monoclinic zirconium oxide [P21/c, monoclinic], vacancy–La complex (V_O–La_Zr), most stable geometry for each charge state by HSE06 hybrid DFT (remark: the supercell may bias an open shell's anisotropy; not checked against measurements) → thermodynamic transition level ε(+1/0) relative to the valence band maximum at a hydrostatic volumetric strain of -1.5% 3.956 eV, thermodynamic transition level ε(+1/0) relative to the valence band maximum at a hydrostatic volumetric strain of +1.5% 3.979 eV, CTL (+1/0) referenced to the valence band edge, -2% in-plane biaxial strain on (001) 4.078 eV, CTL (+1/0) referenced to the valence band edge, +2% in-plane biaxial strain on (001) 3.926 eV, defect level E(+1/0) − E_v, uniaxially stressed along [100] to -1% strain 3.993 eV, defect level E(+1/0) − E_v, uniaxially stressed along [100] to +1% strain 3.930 eV